{"formula": "4H-SiC", "sg": "P6_3mc", "case": "Mg_Si–B_C, 4H polytype, charge -2, spin 1/2, on the quasi-cubic site of C and the quasi-cubic site of Si, about C3v symmetry, nucleus: Mg with 3 C at 2.07 Å and 1 B at 2.21 Å, part of the defect, 2.21 Å from the atom with the most spin", "xc": "HSE06", "remark": "the isotropic part lacks core polarization", "isotropic HFCC of magnesium-25 [MHz]": -15.1, "anisotropic ²⁵Mg hyperfine coupling constant b (A∥ = a + 2b) [MHz]": -4.68}
{"formula": "θ-Al2O3", "case": "Mg_Al–Hf_Al, charge +1, spin 1/2, on the Al site with 6 O at a mean 1.93 Å and the Al site with 6 O at a mean 1.93 Å, about C1 symmetry, nucleus: Mg with 6 O at 1.97 to 2.09 Å, part of the defect, 2.08 Å from the atom with the most spin", "xc": "HSE06", "remark": "HSE06, which gave the structure, may spread the hole too far; the isotropic part lacks core polarization", "isotropic HFCC of magnesium-25 [MHz]": 1.97, "anisotropic ²⁵Mg hyperfine coupling constant b (A∥ = a + 2b) [MHz]": -0.26}
{"formula": "rock-salt MgO", "case": "Ga_Mg–B_Mg, charge +1, spin 1/2, about Cs symmetry, nucleus: Mg with 6 O at 2.04 to 2.12 Å and 1 B at 2.53 Å, 2.53 Å from the atom with the most spin", "xc": "r2SCAN on HSE06 geometries", "remark": "this charge is never the stable one; the isotropic part lacks core polarization", "isotropic HFCC of magnesium-25 [MHz]": -4.04, "anisotropic ²⁵Mg hyperfine coupling constant b (A∥ = a + 2b) [MHz]": -0.14}
{"formula": "BN", "sg": "F-43m", "case": "V_N–Mg_B, charge -1, spin 1/2, about Cs symmetry, nucleus: Mg with 3 N at 1.93 to 1.95 Å, part of the defect, 2.28 Å from the atom with the most spin", "xc": "DD-PBE0 on HSE06 geometries", "remark": "the isotropic part lacks core polarization", "isotropic HFCC of magnesium-25 [MHz]": 0.72, "anisotropic ²⁵Mg hyperfine coupling constant b (A∥ = a + 2b) [MHz]": -3.05}